- ordered Mo₀.₅W₀.₅Te₂ (C2/m, No. 12), ultrathin sheet, 1 layer: rVV10 average distance from each atom to its closest neighbor 2.764 Å, distance between the outermost atomic planes 3.658 Å, cell parameter a 3.592 Å, length of lattice vector b 6.224 Å
- CoNiGeSi(001) slab (P2₁/m, No. 11), 5.9 Å film: GGA-PBEsol average distance from each atom to its closest neighbor 2.256 Å, distance between the top and bottom atomic planes of the slab 4.631 Å, minimum interatomic distance 2.249 Å
- CsNa2BO3, (100) film, about 9 Å thick, with S for the outermost O: GGA-PBE average distance from each atom to its closest neighbor 1.969 Å, distance between the outermost atomic planes 9.656 Å, nearest-neighbor distance between a substituted site and the rest of the film 1.966 Å
- ReRu(101̄0) slab (P3̄m1, No. 164), 4.8 Å film: GGA-PBE average distance from each atom to its closest neighbor 2.618 Å, distance between the top and bottom atomic planes of the slab 2.911 Å, minimum interatomic distance 2.599 Å
- GaAl₂As₃(001) slab (Immm, No. 71), 16.8 Å film: GGA-PBEsol average distance from each atom to its closest neighbor 2.577 Å, distance between the top and bottom atomic planes of the slab 15.27 Å, minimum interatomic distance 2.509 Å
- AuCuSn₂(112̄0) slab (P3̄m1, No. 164), 6.3 Å film: GGA-PBEsol average distance from each atom to its closest neighbor 2.645 Å, distance between the top and bottom atomic planes of the slab 4.239 Å, minimum interatomic distance 2.606 Å
- Ag₃Sn(100) slab (Pmmn, No. 59), 9.5 Å film: DFT-LDA average distance from each atom to its closest neighbor 2.866 Å, distance between the top and bottom atomic planes of the slab 7.234 Å, minimum interatomic distance 2.844 Å
- Mo₂Cr(110) slab (I4/mmm, No. 139), 6.5 Å film: GGA-PBE (remark: doubtful) average distance from each atom to its closest neighbor 2.550 Å, distance between the top and bottom atomic planes of the slab 4.263 Å, minimum interatomic distance 2.499 Å
- Co₂NiAl(100) slab (I4/mmm, No. 139), 3.6 Å film: GGA-PBE average distance from each atom to its closest neighbor 2.385 Å, distance between the top and bottom atomic planes of the slab 2.103 Å, minimum interatomic distance 2.331 Å
- aluminium orthophosphate (P2₁, No. 4): GGA-PBEsol (remark: doubtful) average distance from each atom to its closest neighbor 1.573 Å, minimum interatomic distance 1.534 Å
- GST225(010) slab (Cm, No. 8), 6.0 Å film: GGA-PBEsol average distance from each atom to its closest neighbor 2.729 Å, distance between the top and bottom atomic planes of the slab 3.596 Å, minimum interatomic distance 2.678 Å
- Zr₃CN₂(001) slab (I4/mmm, No. 139), 13.8 Å film: GGA-PBEsol average distance from each atom to its closest neighbor 2.252 Å, distance between the top and bottom atomic planes of the slab 11.56 Å, minimum interatomic distance 2.171 Å
- hcp gold(0001) slab (P6₃/mmc, No. 194), 12.2 Å film: GGA-PBEsol average distance from each atom to its closest neighbor 2.877 Å, distance between the top and bottom atomic planes of the slab 9.640 Å, minimum interatomic distance 2.877 Å
- CoNiCu(112̄0) slab (P3m1, No. 156), 6.2 Å film: GGA-PBEsol average distance from each atom to its closest neighbor 2.367 Å, distance between the top and bottom atomic planes of the slab 4.925 Å, minimum interatomic distance 2.294 Å
- TaWO₄(100) slab (Cmmm, No. 65), 3.5 Å film: GGA-PBEsol average distance from each atom to its closest neighbor 1.955 Å, distance between the top and bottom atomic planes of the slab 2.681 Å, minimum interatomic distance 1.923 Å
- ordered Zn₀.₅Hg₀.₅Se₀.₅Te₀.₅(112̄0) slab (R3m, No. 160), 4.4 Å film: GGA-PBE average distance from each atom to its closest neighbor 2.537 Å, distance between the top and bottom atomic planes of the slab 3.077 Å, minimum interatomic distance 2.407 Å